Computed values

LaRhPdSbAs, thin film exposing the (100) face, approximately 9 Å thick, indexed in the ordered unit cell, with Cu on the outermost Rh sites | PBEsol | vacuum work function 4.1 eV
orthorhombic Ba$_2$Au$_5$As$_3$ (C222), lead at the gold position (Pb$_{Au}$) (site 4 of 4), 1/15 substitution | HSE03 | average DOS within approximately ±0.4 eV of the Fermi level 0.323 states/eV per atom